a-SiO2 (4.1 OH/nm²), reaction O-H* + MoO2Cl2 → O-MoO2Cl* + HCl at a full inhibitor layer of pyridine (bound by pyridine → pyridine*; 2.1 per nm²), 1.45 nm² periodic slab, gas held at 10 Pa
functional: transition-state theory on ωB97M-V//r2SCAN+rVV10
remark: not checked against measurements; one patch of a glass that a learned potential made; the slab has a lower form; with estimated vibrations
Arrhenius activation energy of the reaction from the adsorbed state at 400 °C: 1.10 eV
log10(k/s⁻¹) from the adsorbed state at 400 °C: 5.0
log10 of the reverse rate constant in s⁻¹ at 400 °C: 12.2
log10 γ (γ = reaction probability per collision) at 400 °C: -4.8